CsPrF4 (Pnma)
functional: r²SCAN+rVV10
heat of formation: -3.99 eV/atom

Mg4Ni3Ga2O10 (P-1)
functional: HSE06
calculated band gap: 4.56 eV

Sn5GeO12 (010) surface (Pmmm)
functional: r²SCAN+rVV10
surface energy: 1.23 J/m2

Mn2GaO6 (Pbcn)
functional: r2SCAN
calculated band gap: 0.25 eV

RbNi9CuZn8Te2 (I-4m2)
functional: r2SCAN
bulk elastic modulus: 75 GPa

TlGeCl3 (Pc), carriers: holes
functional: HSE06
smallest principal hole effective mass (HSE06): 0.53 m0
m_h* in the heaviest direction (HSE06): 1.50 m0
assured hole density-of-states effective mass (HSE06): 0.91 m0
hole Fermi surface complexity factor (HSE06): 1.1
assured p-type complexity factor at the HSE06 level: 1.1
minimum same-k energy spacing between the topmost valence band and the next near the valence band maximum in HSE06: 0.46 eV

ordered Ga0.25Al0.75P (11-20) surface (P3m1)
functional: r2SCAN
ionisation energy: 5.88 eV

CaY2Co2Si3O12 (I41/acd), point defect V_O^{0}
functional: r²SCANh
total magnetic moment change ΔM upon vacancy formation: 0.00 μ_B